formula & symmetry & system & functional & remark & result \\
\hline
MgLaNi2P2 & P-3m1 & Zn substituting for Mg, 1 in 4 & r2SCAN+SOC & - & electronic DOS in a window of about ±0.4 eV centered on the Fermi energy 0.441 states/eV per atom \\
RhMn3La2P4 & P-4m2 & neutral missing P atom (next to 4 Mn), simulation box of 30 atoms & HSE06 & - & electronic DOS in a window of about ±0.4 eV centered on the Fermi energy 0.356 states/eV per atom; spin polarisation in the vicinity of the Fermi level -11.15 %; total magnetization of the cell 36.4 Bohr magnetons; maximum spin magnetic moment on a single atom 3.964 Bohr magnetons \\
HfCrAl4 & Pmma & - & PBEsol & - & electronic DOS in a window of about ±0.4 eV centered on the Fermi energy 0.568 states/eV per atom; spin polarisation in the vicinity of the Fermi level -8.36 %; VRH shear modulus G 57.83 GPa; E_Hill 147.8 GPa; maximum spin magnetic moment on a single atom 0.980 Bohr magnetons; isotropic Poisson ratio (VRH) 0.278 \\
Ga3Ta2Hf3 & P-31m & - & r²SCAN & - & electronic DOS in a window of about ±0.4 eV centered on the Fermi energy 0.482 states/eV per atom \\
Sr2Pd4P3Sb & P-4m2 & neutral Sb interstitial, 30-atom cell & r²SCAN & - & electronic DOS in a window of about ±0.4 eV centered on the Fermi energy 0.342 states/eV per atom \\
FeSb2O6 & P42/mnm & neutral O vacancy (site 1 of 2), 36-atom cell & optPBE-vdW & - & electronic DOS in a window of about ±0.4 eV centered on the Fermi energy 0.243 states/eV per atom; spin polarisation in the vicinity of the Fermi level -71.13 %; total magnetization of the cell 17.08 Bohr magnetons; maximum spin magnetic moment on a single atom 3.743 Bohr magnetons \\
HfNbNiSi2 & C2/m & neutral Hf vacancy, 30-atom cell & PBEsol & - & electronic DOS in a window of about ±0.4 eV centered on the Fermi energy 0.509 states/eV per atom \\
Al2Co3Hf & P-3m1 & - & LDA & - & electronic DOS in a window of about ±0.4 eV centered on the Fermi energy 0.645 states/eV per atom; spin polarisation in the vicinity of the Fermi level 8.40 %; maximum spin magnetic moment on a single atom 0.216 Bohr magnetons \\
NiPdPtSc & Pmmm & neutral missing Ni atom, simulation box of 32 atoms & PBEsol & - & electronic DOS in a window of about ±0.4 eV centered on the Fermi energy 0.854 states/eV per atom; spin polarisation in the vicinity of the Fermi level -10.65 %; total magnetization of the cell 1.435 Bohr magnetons; maximum spin magnetic moment on a single atom 0.175 Bohr magnetons \\
Mo2P3 & P-6m2 & neutral missing P atom (4-fold site), simulation box of 35 atoms & PBEsol & - & electronic DOS in a window of about ±0.4 eV centered on the Fermi energy 0.307 states/eV per atom \\
AlGa3Pd4La2 & P-4m2 & - & HSEsol & - & electronic DOS in a window of about ±0.4 eV centered on the Fermi energy 0.562 states/eV per atom \\
Co3MoSi5 & I-4m2 & - & PBEsol & - & electronic DOS in a window of about ±0.4 eV centered on the Fermi energy 0.301 states/eV per atom \\
AlIrV6 & Pm-3 & - & LAK & - & electronic DOS in a window of about ±0.4 eV centered on the Fermi energy 0.828 states/eV per atom \\
SnCuPd2 & P4/mmm & - & r²SCAN & - & electronic DOS in a window of about ±0.4 eV centered on the Fermi energy 0.393 states/eV per atom \\
Co4CaP2 & P42/mnm & Zr at the Ca position, site fraction 1/4 & HISS & doubtful: this method may have relaxed the cell to another structure than the given one & electronic DOS in a window of about ±0.4 eV centered on the Fermi energy 0.324 states/eV per atom \\
CoRuHfSc & F-43m & Ir at the Co position, site fraction 1/8 & r2SCAN+rVV10 & doubtful: the cells may be in different spin or electronic states, so their differences needn't come from the stated change & electronic DOS in a window of about ±0.4 eV centered on the Fermi energy 0.353 states/eV per atom; total magnetization of the cell 3.006 Bohr magnetons \\
Ge13C & I-4m2 & - & rev-vdW-DF2 & - & electronic DOS in a window of about ±0.4 eV centered on the Fermi energy 0.087 states/eV per atom \\
Sc3GeN & Cmcm & - & r²SCAN & - & electronic DOS in a window of about ±0.4 eV centered on the Fermi energy 0.622 states/eV per atom \\
TiZrHfN3 & P-6m2 & - & PBEsol & - & electronic DOS in a window of about ±0.4 eV centered on the Fermi energy 0.280 states/eV per atom \\
W11MoTa24 & Cm & - & HSE06 & - & electronic DOS in a window of about ±0.4 eV centered on the Fermi energy 0.795 states/eV per atom \\
Bi3Ba & Pm-3m & Sb at the Bi position, site fraction 1/24 & PBEsol & doubtful & electronic DOS in a window of about ±0.4 eV centered on the Fermi energy 0.540 states/eV per atom \\
Y2CuSe & R-3m & Hf substituting for Y, 1 in 14 & PBEsol & - & electronic DOS in a window of about ±0.4 eV centered on the Fermi energy 0.672 states/eV per atom \\
Ga4CuPt3Ca2 & P-4m2 & neutral missing Ga atom (site 1 of 3), simulation box of 30 atoms & PBEsol & - & electronic DOS in a window of about ±0.4 eV centered on the Fermi energy 0.466 states/eV per atom \\
spinel VMg2O4 & - & Si at the Mg position, site fraction 1/8 & PBEsol & - & electronic DOS in a window of about ±0.4 eV centered on the Fermi energy 0.348 states/eV per atom; spin polarisation in the vicinity of the Fermi level 99.99 %; total magnetization of the cell 6 Bohr magnetons; maximum spin magnetic moment on a single atom 1.288 Bohr magnetons \\